First-principles data

## Ni<sub>2</sub>GaP, (010) surface slab, thickness ≈ 8 Å, indices referred to the ordered cell, As substituted for the outermost P
PBEsol results
workfunction: 4.76 eV

## Ti<sub>2</sub>Pt<sub>2</sub>In, (100) surface slab, thickness ≈ 7 Å, indices referred to the ordered cell, Cu substituted for the outermost Pt
PBEsol results
workfunction: 4.13 eV

## Mn<sub>2</sub>ZnC(11-20) (space group R-3m, no. 166), 4.2 Å thin film
HISS results
remark: doubtful
workfunction: 3.73 eV

## Ta<sub>4</sub>WC<sub>5</sub>, (100) surface slab, slab thickness ca. 14 Å, Miller indices {211} in the underlying cubic lattice, V substitution at the outermost Ta positions
HSE06 results
remark: doubtful
workfunction: 4.44 eV

## AuCuIn, (001) surface slab, thickness ≈ 14 Å, indices referred to the ordered cell, Al substituted for the outermost In
r2SCAN results
workfunction: 4.66 eV

## Hf<sub>2</sub>VCN<sub>2</sub>(11-20) (space group P3m1, no. 156), 7.9 Å thin film
PBEsol results
workfunction: 3.41 eV

## dihafnium sulfide(11-20) (space group P6<sub>3</sub>/mmc, no. 194), 5.0 Å thin film
HSE06 results
workfunction: 3.53 eV

## CaIn<sub>2</sub>Ir<sub>4</sub>Sn<sub>4</sub>(001) (space group I-42m, no. 121), 4.8 Å thin film
r²SCAN+SOC results
workfunction: 4.61 eV